MgPb4S5 (R-3m) by HSE06 hybrid DFT -> electron band mass 0.27 m_0
TiTe2 (Pbcn) by optB86b-vdW -> density of electronic states g(E) within roughly 0.4 eV on either side of the Fermi level 0.638 states/eV per atom
PtSnO (P3m1, no. 156) by HSE06 hybrid DFT (remark: doubtful: it includes the strain energy of another functional's geometry) -> E_form -0.5 eV per atom
LiSbSe₂ (R3̄m, no. 166) by DFT (PBEsol) (remark: without LO-TO splitting) -> highest Γ-point phonon frequency 246 cm-1